{"compound": "rhombohedral ordered InSe0.5S0.5", "space_group": "R3m", "system": "2D form, layer count 1", "method": "DFT (LDA)", "remark": "doubtful", "electron affinity (EA) [eV]": 4.89}
{"compound": "hexagonal Na3Bi", "space_group": "P63/mmc", "system": "(0001) facet, 9.6 Å thick film", "method": "MACE-MPA-0 (machine-learned potential)", "surface energy γ [J m⁻²]": 0.21}
{"compound": "Ga2Al2P3Cl3", "space_group": "C2", "system": "(100) surface, 15.4 Å film", "method": "DFT (PBEsol)", "surface energy γ [J m⁻²]": 0.49}
{"compound": "Sb2SSeTe", "system": "sheet", "method": "revPBE", "remark": "doubtful", "electron affinity (EA) [eV]": 4.28}
{"compound": "Cs4H4Se3SO16", "space_group": "P1", "method": "DFT (PBE)", "volume [Å3/atom]": 19.1}
{"compound": "monoclinic ordered Mg0.2Zn0.8Se", "space_group": "Cm", "method": "PBE0@PBE", "theoretical band gap [eV]": 3.24}
{"compound": "monoclinic Co2 Pd1 Pt1 Si4", "space_group": "Pm", "method": "MACE-MPA-0 (machine-learned potential)", "volume [Å3/atom]": 13.3}
{"compound": "epsilon-Ag3Sn", "method": "DFT (LDA)", "electronic density of states near the Fermi level (within about 0.2 eV) [states/eV per atom]": 0.268}
{"compound": "orthorhombic MgGeN2", "space_group": "Pna21", "system": "(100) surface, 8.2 Å film", "method": "MACE-MPA-0 (machine-learned potential)", "surface energy γ [J m⁻²]": 1.71}
{"compound": "trigonal ordered In0.5Ga0.5Sb", "space_group": "P3m1", "system": "(11-20) facet, 6.8 Å thick film", "method": "DFT (PBE)", "E_vac − E_VBM [eV]": 4.89}
{"compound": "monoclinic S4 Se2 W3", "space_group": "Cm", "method": "RPBE", "remark": "doubtful: it includes the strain energy of another functional's geometry", "ΔH_f [eV atom⁻¹]": -0.59}
{"compound": "trigonal C2 Si1", "space_group": "P3m1", "method": "Tersoff (force field)", "volume [Å3/atom]": 9.2}
{"compound": "monoclinic ordered Ga0.25Al0.75P0.25As0.75", "space_group": "Pm", "method": "r²SCAN+rVV10", "theoretical band gap [eV]": 1.68}
{"compound": "cubic ordered Al2Mg0.5Zn0.5O4", "space_group": "F-43m", "method": "PBE+D3", "electron effective mass [m0]": 0.35}
{"compound": "orthorhombic ordered GaSb0.5As0.5", "space_group": "Pmm2", "system": "Te on the As site (TeAs) (site 2 of 2), 1 of 6 replaced", "method": "SevenNet-l3i5 (machine-learned potential)", "substitution energy [eV]": 0.14}
{"compound": "rock-salt YbTe", "system": "(001) facet, 9.3 Å thick film", "method": "MACE-MPA-0 (machine-learned potential)", "surface energy γ [J m⁻²]": 0.43}